Calculated properties

At the hybrid DFT (HSE06) level, BiHf7Si7BO32 in P-42m, no. 111 shows a calculated band gap with spin-orbit coupling of 2.82 eV.